First-principles data

RPBE gives the Cu adatom on fcc Cu(110) (ideal cut) (remark: not checked against measurements) a formation energy referenced to the bulk of 0.30 eV.
ωB97M-V//r2SCAN+rVV10 predicts that B2H6 on the hydroxylated (-111) facet of monoclinic-phase HfO2 bearing both terminal (2.3 nm⁻²) and bridging (2.3 nm⁻²) OH (coverage 0.76 per nm², intact) (remark: not checked against measurements; at best metastable, as a reacted form is lower in r2SCAN+rVV10) has an adsorption energy (negative if bound) of -0.58 eV.
scalar-relativistic ωB97M-V predicts that a pair of neutral Mg and In atoms in vacuum (lowest electronic state found, head-on collision, by centre-of-mass energy) (remark: not checked against measurements) has a minimum internuclear distance at a collision energy of 1000 eV of 0.520 angstrom and a minimum internuclear distance at a collision energy of 3000 eV of 0.3498 angstrom.
HSE06 on r2SCAN geometries gives an O atom (neighbours Zn at 1.89 Å (which has 4 O), In at 2.06 Å (5 O), In at 2.11 Å (5 O); H at 2.29 Å; 2.29 Å from the defect) at interstitial H (charge 0; as H on metal; nearest metals In at 2.3 Å, In at 2.5 Å, In at 2.6 Å, Ga at 2.7 Å and In at 2.8 Å) in amorphous InGaZnO4 of low density (4.75 g/cm³) (remark: a learned potential made the glass; the structure isn't a minimum in HSE06; this form is never the stable one in HSE06) a ¹⁷O isotropic hyperfine coupling constant of -49.8 MHz, a ¹⁷O hyperfine principal value (smallest in magnitude) of -34.6 MHz, an intermediate-magnitude principal component of the oxygen-17 hyperfine interaction of -35.6 MHz and a principal value of A(¹⁷O) with the largest magnitude of -79.2 MHz.